First-principles data

Task: estimate the r²SCAN+rVV10 result for a Cr adatom on W(100) (remark: functionals disagree on its spin; the slab's magnetism may be an artefact).
Answer: ΔEex (exchange with a surface atom) 0.120 eV

Task: estimate the r²SCAN+rVV10 result for a single Mo adatom on Al(111) with Pb in a quarter of its top layer (remark: the adatom is metastable, as it's lower once it enters or rearranges the surface; functionals disagree on its spin; the added element's arrangement is assumed).
Answer: ΔEex (exchange with a surface atom) -2.820 eV

Task: estimate the DFT-PBEsol result for a Pt adatom on Mo(100).
Answer: ΔEex (exchange with a surface atom) -0.092 eV

Q: What does DFT-PBEsol give for a Nb adatom on Rh(110) (remark: the adatom is metastable, as it's lower once it enters or rearranges the surface)?
A: The ΔEex (exchange with a surface atom) is -0.559 eV.

Q: What does r²SCAN+rVV10 give for a single Ta adatom on Cu(110) under 3% of biaxial tension (remark: the adatom is metastable, as it's lower once it enters or rearranges the surface)?
A: The ΔEex (exchange with a surface atom) is -1.005 eV.